| Compound | Symmetry | Case | Method | Result | experiment |
|---|---|---|---|---|---|
| Ge3 Se2 Sn2 Te3 | C2/m, No. 12 | - | r2SCAN | lattice parameter a 14.16 Å; b 4.231 Å; unit cell dimension c 10.40 Å; density ρ 6.043 g cm⁻³; avg. NN distance r_NN 2.871 Å; angle between the a and c axes of the conventional cell 118.5 deg | - |
| Ni6 Pd1 Pt1 | P-6m2, No. 187 | spin polarization neglected | PBEsol | lattice parameter a 5.058 Å; unit cell dimension c 4.158 Å; density ρ 11.78 g cm⁻³; avg. NN distance r_NN 2.486 Å | - |
| C8H8OSe2 | P-1 | at 2 GPa | HSE06+D3 | lattice parameter a 6.567 Å; b 7.704 Å; unit cell dimension c 8.052 Å; density ρ 2.475 g cm⁻³; avg. NN distance r_NN 1.224 Å; shortest C–neighbor distance in the first coordination shell 1.086 Å | - |
| InBi | P4/nmm | -2% uniaxial strain along [110] | r2SCAN | lattice parameter a 4.825 Å; unit cell dimension c 5.418 Å; density ρ 8.525 g cm⁻³; avg. NN distance r_NN 3.081 Å; shortest Bi–neighbor distance in the first coordination shell 3.081 Å; longest center-to-vertex distance in the Bi coordination polyhedron 3.081 Å | unstrained InBi (tetragonal PbO (B10) type, P4/nmm): a = 5.015 Å (X-ray diffraction) |
| β-PtAl | - | - | r2SCAN | lattice parameter a 3.066 Å; density ρ 12.80 g cm⁻³; avg. NN distance r_NN 2.655 Å | PtAl (P213): density 12.8 g/cm³ (X-ray) |
| Al1 As4 B3 | R3m, No. 160 | uniaxial [1-100] strain of +1% | HSE06 | lattice parameter a 3.536 Å; unit cell dimension c 35.23 Å; density ρ 4.717 g cm⁻³; avg. NN distance r_NN 2.108 Å; shortest As–neighbor distance in the first coordination shell 2.069 Å; longest center-to-vertex distance in the As coordination polyhedron 2.309 Å | - |
| C5H4N2Se2 | P21/m | - | r²SCAN+D3(BJ) | lattice parameter a 6.808 Å; b 5.626 Å; unit cell dimension c 8.200 Å; density ρ 2.709 g cm⁻³; avg. NN distance r_NN 1.259 Å; angle between the a and c axes of the conventional cell 102.5 deg | - |
| Ge7Si | Cm | +2.25% uniaxial strain along [100] | r2SCAN | lattice parameter a 13.52 Å; b 3.984 Å; unit cell dimension c 6.878 Å; density ρ 4.890 g cm⁻³; avg. NN distance r_NN 2.438 Å; shortest Si–neighbor distance in the first coordination shell 2.418 Å | - |
| Ca2 Ga2 O5 | Ima2, No. 46 | ε_biax = +1% in the (001) plane | r2SCAN | lattice parameter a 14.77 Å; b 5.645 Å; unit cell dimension c 5.328 Å; density ρ 4.480 g cm⁻³; avg. NN distance r_NN 1.988 Å; shortest Ca–neighbor distance in the first coordination shell 2.336 Å | - |
| In2 N5 Sc3 | Immm, No. 71 | - | r2SCAN | lattice parameter a 3.231 Å; b 4.581 Å; unit cell dimension c 16.08 Å; density ρ 6.066 g cm⁻³; avg. NN distance r_NN 2.253 Å | - |
| Hf2Zr2CN3 | P3m1 | at 1.5 GPa | r2SCAN | lattice parameter a 3.178 Å; unit cell dimension c 10.96 Å; density ρ 10.29 g cm⁻³; avg. NN distance r_NN 2.267 Å; shortest Zr–neighbor distance in the first coordination shell 2.271 Å; longest center-to-vertex distance in the Zr coordination polyhedron 2.342 Å | - |
| Co4 Cu3 Ni5 | Pmm2, No. 25 | at 20 GPa | r2SCAN | lattice parameter a 3.350 Å; b 3.469 Å; unit cell dimension c 10.36 Å; density ρ 9.928 g cm⁻³; avg. NN distance r_NN 2.396 Å; shortest Co–neighbor distance in the first coordination shell 2.386 Å | - |
| Ti2MoGe6 | C222 | +0.5% biaxial strain in the (001) plane | r2SCAN | lattice parameter a 4.915 Å; b 8.531 Å; unit cell dimension c 6.698 Å; density ρ 7.420 g cm⁻³; avg. NN distance r_NN 2.635 Å; shortest Mo–neighbor distance in the first coordination shell 2.649 Å | - |
| Ca1 Ni1 Sn1 | P4/nmm, No. 129 | uniaxial [001] strain of +1% | r2SCAN | lattice parameter a 4.440 Å; unit cell dimension c 6.872 Å; density ρ 5.332 g cm⁻³; avg. NN distance r_NN 2.746 Å; shortest Ca–neighbor distance in the first coordination shell 3.078 Å; longest center-to-vertex distance in the Ca coordination polyhedron 3.446 Å | - |
| Ge5 Si5 Sn4 | R3m, No. 160 | - | r2SCAN | lattice parameter a 4.142 Å; unit cell dimension c 71.02 Å; density ρ 4.619 g cm⁻³; avg. NN distance r_NN 2.494 Å; shortest Ge–neighbor distance in the first coordination shell 2.399 Å; longest center-to-vertex distance in the Ge coordination polyhedron 2.647 Å | - |
| Sn2GeZnO4 | Pm | - | r²SCAN+rVV10 | lattice parameter a 4.571 Å; b 3.234 Å; unit cell dimension c 9.342 Å; density ρ 5.393 g cm⁻³; avg. NN distance r_NN 1.969 Å; angle between the a and c axes of the conventional cell 101.6 deg | - |
| Nb4 Ru5 Ta1 | P2/m, No. 10 | uniaxial [001] strain of +1.6% | r2SCAN | lattice parameter a 6.903 Å; b 3.057 Å; unit cell dimension c 7.578 Å; density ρ 11.06 g cm⁻³; avg. NN distance r_NN 2.649 Å; shortest Ta–neighbor distance in the first coordination shell 2.646 Å | - |
| Mo1 Se8 Sn3 | P3m1, No. 156 | - | r²SCAN+rVV10 | lattice parameter a 3.730 Å; unit cell dimension c 24.93 Å; density ρ 5.989 g cm⁻³; avg. NN distance r_NN 2.670 Å | - |
| Br2 Cl2 H2 Li1 Rb1 | C2, No. 5 | uniaxial [010] strain of +1.2% | HSE06 | lattice parameter a 10.51 Å; b 8.391 Å; unit cell dimension c 5.890 Å; density ρ 2.487 g cm⁻³; avg. NN distance r_NN 1.932 Å; shortest Li–neighbor distance in the first coordination shell 2.485 Å | - |
| CaSb2VO6 | R3 | - | PBE+U | lattice parameter a 5.841 Å; unit cell dimension c 15.54 Å | - |
| As1 Ga1 In5 Sb5 | P3m1, No. 156 | - | r2SCAN | lattice parameter a 4.538 Å; unit cell dimension c 22.25 Å; density ρ 5.555 g cm⁻³; avg. NN distance r_NN 2.744 Å; shortest As–neighbor distance in the first coordination shell 2.647 Å; longest center-to-vertex distance in the As coordination polyhedron 2.732 Å | - |
| Ag2 Hf1 O6 Te1 | R3, No. 146 | - | HSE06 | lattice parameter a 5.425 Å; unit cell dimension c 16.56 Å; density ρ 7.291 g cm⁻³; avg. NN distance r_NN 2.035 Å | - |
| WIrO4 | Cmmm | +0.5% biaxial strain in the (100) plane | r2SCAN | lattice parameter a 6.535 Å; b 6.739 Å; unit cell dimension c 3.058 Å; density ρ 10.85 g cm⁻³; avg. NN distance r_NN 1.974 Å; shortest W–neighbor distance in the first coordination shell 1.922 Å | - |
| Br1 Cl2 I1 Mn2 | R3m, No. 160 | uniaxial [0001] strain of +0.5% | r²SCAN+rVV10 | lattice parameter a 3.847 Å; unit cell dimension c 37.00 Å; density ρ 4.073 g cm⁻³; avg. NN distance r_NN 2.639 Å; shortest I–neighbor distance in the first coordination shell 2.852 Å; longest center-to-vertex distance in the I coordination polyhedron 2.852 Å | - |